First-principles data

Within r2SCAN+rVV10, Nd2CoSb4 [P-4m2] is found to have a shear modulus μ of 39 GPa and a Young modulus of 98 GPa.
Cu48AlSn15 [Fmm2] was studied in r2SCAN, where its shear modulus μ equals 47 GPa and its Young modulus equals 125 GPa.
YMn2O5 [Pbam] was studied in r2SCAN, where its shear modulus μ equals 92 GPa and its Young modulus equals 236 GPa.
Within r2SCAN+rVV10, Na2SnBi [P4/mmm] is found to have a shear modulus μ of 19 GPa and a Young modulus of 48 GPa.
Within r2SCAN+rVV10, Ga3AlN4 [Pm] is found to have a shear modulus μ of 118 GPa and a Young modulus of 296 GPa.
indium(III) chloride [Cmcm] was studied in r2SCAN, where its shear modulus μ equals 16 GPa and its Young modulus equals 41 GPa.
CaPdPb [P-62m] was studied in r2SCAN, where its shear modulus μ equals 26 GPa and its Young modulus equals 69 GPa.
TaN [P-62m] was studied in r2SCAN, where its shear modulus μ equals 199 GPa and its Young modulus equals 497 GPa. In the lab, it shows a Young's modulus of 575.65 GPa (ε, 293 K).
Y2Ni5B4 [C2/m] was studied in r2SCAN, where its shear modulus μ equals 83 GPa and its Young modulus equals 213 GPa.
Within r2SCAN, GaAlSe3 [Cc] is found to have a shear modulus μ of 23 GPa and a Young modulus of 57 GPa.
Within r2SCAN, HfV47N24 [Cm] is found to have a shear modulus μ of 150 GPa and a Young modulus of 382 GPa.
Ho8Cr7WO32 [I222] was studied in r2SCAN+U, where its shear modulus μ equals 52 GPa and its Young modulus equals 139 GPa.
Within r2SCAN+rVV10, K2BeGeTe4 [I-42m] is found to have a shear modulus μ of 15 GPa and a Young modulus of 38 GPa.
BaMg2Au3 [P6/mmm] was studied in r2SCAN, where its shear modulus μ equals 25 GPa and its Young modulus equals 67 GPa.
DySiO [R-3m] was studied in r2SCAN, where its shear modulus μ equals 72 GPa and its Young modulus equals 179 GPa.
Ti5Al2CN2 [R3m] was studied in r2SCAN, where its shear modulus μ equals 137 GPa and its Young modulus equals 326 GPa.